## Au2PbSnO4 (P-3m1), at 10 GPa
PW91 results
DOS near E$_{F}$ (about ±0.2 eV): 0.333 states/eV per atom

## hcp Ag (P63/mmc), +3% biaxial strain in the (0001) plane, other dimensions held
PBE+D3(BJ) results
DOS near E$_{F}$ (about ±0.2 eV): 0.294 states/eV per atom
mean Fermi velocity ⟨v$_{F}$⟩: 13.01 10⁵ m/s
average in-plane normal stress (+ tensile, − compressive): 6.271 GPa

## CCrNbSi (No. 160), biaxial ε$_{∥}$ = +2%, (0001) plane
GGA-PBE results
DOS near E$_{F}$ (about ±0.2 eV): 0.647 states/eV per atom
mean Fermi velocity ⟨v$_{F}$⟩: 3.016 10⁵ m/s
spin polarization ratio near the Fermi energy: 2.94 %
largest local magnetic moment (spin contribution): 1.852 μB

## Nb2S3Se (P3m1), +1% biaxial strain in the (0001) plane
r²SCAN results
DOS near E$_{F}$ (about ±0.2 eV): 0.870 states/eV per atom

## Co5Cu3 (Fmm2)
DFT-LDA results
DOS near E$_{F}$ (about ±0.2 eV): 1.035 states/eV per atom
spin polarization ratio near the Fermi energy: -65.45 %
largest local magnetic moment (spin contribution): 1.488 μB

## MoN$_{2}$W (No. 51), +2% uniaxial strain parallel to [010]
r²SCAN results
DOS near E$_{F}$ (about ±0.2 eV): 0.399 states/eV per atom
strain energy: 6.115 meV atom⁻¹
uniaxial normal stress (compression negative): 9.790 GPa

## AgIn (No. 123)
r²SCAN results
DOS near E$_{F}$ (about ±0.2 eV): 0.319 states/eV per atom
mean Fermi velocity ⟨v$_{F}$⟩: 12.88 10⁵ m/s

## L12 MnNi$_{3}$ (No. 221)
r²SCAN results
DOS near E$_{F}$ (about ±0.2 eV): 0.483 states/eV per atom
spin polarization ratio near the Fermi energy: -27.47 %
largest local magnetic moment (spin contribution): 3.619 μB
expt.: ordered moment = 3.18 μB (powder, for Mn, ordered, W = 0.905, neutron diffraction)

## Ag$_{3}$Ir (No. 25)
GGA-PBE results
DOS near E$_{F}$ (about ±0.2 eV): 0.640 states/eV per atom
spin polarization ratio near the Fermi energy: -3.45 %
largest local magnetic moment (spin contribution): 0.588 μB

## InAs (Immm), on the lattice of InSb
GGA-PBEsol results
DOS near E$_{F}$ (about ±0.2 eV): 0.450 states/eV per atom
mean Fermi velocity ⟨v$_{F}$⟩: 10.20 10⁵ m/s

## CN$_{2}$Nb$_{2}$Ti (No. 107)
GGA-PBEsol results
DOS near E$_{F}$ (about ±0.2 eV): 0.411 states/eV per atom

## CHfNW (No. 156), lattice parameters set to HfNbCN values
GGA-PBEsol results
DOS near E$_{F}$ (about ±0.2 eV): 0.497 states/eV per atom
mean Fermi velocity ⟨v$_{F}$⟩: 4.193 10⁵ m/s